Task: estimate the r2SCAN result for CuAgF2 in Pmma.
Answer: density of states within about 0.2 eV of the Fermi level 0.741 states/eV per atom

Q: What does PBEsol give for CdZn2O3 in P3m1 ((10-10)-plane biaxial strain: +2.25%, cell clamped out of plane)?
A: The calculated band gap is 0.00 eV.